First-principles data

With r²SCAN linear response, mean field, we obtain for the lead nickel oxide PbNiO₃ [R3c] a molecular-field Néel point from a linear-response calculation of 337 K.
With PBE linear response, mean field, we obtain for VCo₂Ga₅ intermetallic [P4₂/m] (transition: Néel) a molecular-field Néel point from a linear-response calculation of 348 K.
Calculations on BaCoMnOS₂ [P2₁/m] (transition: Néel) with r²SCAN linear response, mean field yield a molecular-field Néel point from a linear-response calculation of 742 K.
Calculations on BaMn2As2 [I4/mmm] (transition: Néel) with PBE linear response, mean field yield a molecular-field Néel point from a linear-response calculation of 1101 K.
With r²SCAN linear response, mean field, we obtain for Cs₄MnPF₃ [P4/nmm] (transition: Néel) a molecular-field Néel point from a linear-response calculation of 1101 K.
Calculations on the strontium ruthenium oxide SrRu₂O₆ [P3̄1m] (transition: Néel) with r²SCAN linear response, mean field yield a molecular-field Néel point from a linear-response calculation of 820 K.
Calculations on Na3Li2Mn6P6 [Cmm2] (transition: Néel) with PBE linear response, mean field yield a molecular-field Néel point from a linear-response calculation of 907 K.
With r²SCAN linear response, mean field, we obtain for BaFe₂Se₂S₂ [Cm] a molecular-field Néel point from a linear-response calculation of 2018 K.
With r²SCAN linear response, we obtain for the silver mercury manganese iodide AgHgMnI₅ [P2₁] (transition: Néel) a molecular-field Néel point from a linear-response calculation of 108 K, a Curie-Weiss temperature from linear response of -121 K, a spin-wave bandwidth (linear response) of 11 meV and a spin-wave velocity (linear response) of 6.1 km s⁻¹.
With r²SCAN linear response, mean field, we obtain for Sr₂NiH₂O₂ [I4/mmm] a molecular-field Néel point from a linear-response calculation of 1191 K.
Calculations on chalcopyrite AgFeSe₂ [I4̄2d] (transition: Néel) with PBE+U linear response, mean field yield a molecular-field Néel point from a linear-response calculation of 965 K.
With r²SCAN linear response, mean field, we obtain for In2VTe4 [P-3m1] a molecular-field Néel point from a linear-response calculation of 162 K.
With r²SCAN linear response, we obtain for the cesium palladium fluoride CsPdF₃ [Pm3̄m] (transition: Néel) a molecular-field Néel point from a linear-response calculation of 990 K, a Curie-Weiss temperature from linear response of -945 K, a spin-wave bandwidth (linear response) of 335 meV and a spin-wave velocity (linear response) of 128.7 km s⁻¹.
Calculations on the cesium iron oxide CsFeO₂ [I4̄2d] with r²SCAN linear response, mean field yield a molecular-field Néel point from a linear-response calculation of 1650 K.
With r²SCAN linear response, mean field, we obtain for the potassium vanadium fluoride KVF₃ [P6₃/mmc] (transition: Néel) a molecular-field Néel point from a linear-response calculation of 544 K.
With PBE linear response, mean field, we obtain for the lutetium manganese boride LuMn₂B₂ [I4/mmm] (transition: Néel) a molecular-field Néel point from a linear-response calculation of 1016 K.
Calculations on the potassium iron oxide KFeO₂ [P3₂21] with r²SCAN linear response, mean field yield a molecular-field Néel point from a linear-response calculation of 1607 K.
Calculations on KFePdF6 [P42/mmc] with r²SCAN linear response, mean field yield a molecular-field Néel point from a linear-response calculation of 781 K.
Calculations on LaCrO3 [R-3c] with r²SCAN linear response, mean field yield a molecular-field Néel point from a linear-response calculation of 323 K.
Calculations on the barium samarium iron oxide Ba₂SmFe₃O₈ [P4/mmm] with r²SCAN linear response, mean field yield a molecular-field Néel point from a linear-response calculation of 1018 K.
With r²SCAN linear response, mean field, we obtain for the barium osmium oxide BaOs₂O₆ [Amm2] a molecular-field Néel point from a linear-response calculation of 1273 K.
With r²SCAN linear response, mean field, we obtain for alpha-MoCl₃ a molecular-field Néel point from a linear-response calculation of 286 K.
With PBE+U linear response, mean field, we obtain for Li₃CrH₂O₂ [I4/mmm] (transition: Néel) a molecular-field Néel point from a linear-response calculation of 488 K.
Calculations on Ba₃FeSbO₇ [I4mm] with r²SCAN linear response, mean field yield a molecular-field Néel point from a linear-response calculation of 676 K.
Calculations on the lanthanum iron nitride LaFeN₂ [P3₁21] with r²SCAN linear response, mean field yield a molecular-field Néel point from a linear-response calculation of 2393 K.
With r²SCAN linear response, mean field, we obtain for NiFeO(PO₄) [C2/c] (transition: Néel) a molecular-field Néel point from a linear-response calculation of 512 K.
Calculations on the barium iron oxide BaFe₂O₄ [Ama2] (transition: Néel) with r²SCAN linear response, mean field yield a molecular-field Néel point from a linear-response calculation of 1597 K.
With r²SCAN linear response, we obtain for RbReN₃Cl₅ [Immm] (transition: Néel) a molecular-field Néel point from a linear-response calculation of 510 K, a Curie-Weiss temperature from linear response of -507 K, a spin-wave bandwidth (linear response) of 73 meV and a spin-wave velocity (linear response) of 47.7 km s⁻¹.
With r²SCAN linear response, mean field, we obtain for Cs₃Fe₂Te₄F [Imm2] a molecular-field Néel point from a linear-response calculation of 1039 K.
Calculations on the potassium iron oxide K₂Fe₄O₇ [P3̄1m] with r²SCAN linear response, mean field yield a molecular-field Néel point from a linear-response calculation of 1304 K.
Calculations on the barium manganese beryllium phosphide BaMnBeP₂ [P4₂/mmc] with r²SCAN linear response, mean field yield a molecular-field Néel point from a linear-response calculation of 982 K.
With r²SCAN linear response, mean field, we obtain for CsMnScTe3 [Cmcm] a molecular-field Néel point from a linear-response calculation of 257 K.